First-principles data

Q: What does ωB97X-D3(BJ) give for gaseous CHFBr (name: bromofluoromethyl radical)?
A: The interatomic distance d(C-H) is 1.086 Å, the interatomic distance d(C-F) is 1.331 Å, the interatomic distance d(C-Br) is 1.861 Å, the Br–C–F interatomic angle is 115 °, the Br–C–H interatomic angle is 117 ° and the F–C–H interatomic angle is 114 °.

Task: estimate the r²SCAN on r²SCAN+rVV10 geometries result for the reaction Si-CH3 + H2 → Si-H + CH4 of one molecule with one Si-CH3 bond in Si40C44H60 model of a-SiC:H at 42 at% H (at one 1.88 Å bond picked as typical, with the attacked Si bonded to 4 C, and the leaving C to 3 H and 1 Si at angles of 109°, 112° and 113° to the bond) (remark: barely checked against measurements; the glass is a bond-switching model; other bonds change too; probably about 0.2 eV too low, to judge by coupled cluster on molecules).
Answer: ΔE‡ (relative to the separated gas molecule and glass) 3.01 eV and reaction barrier measured from the molecule's most stable state beside the bond 2.74 eV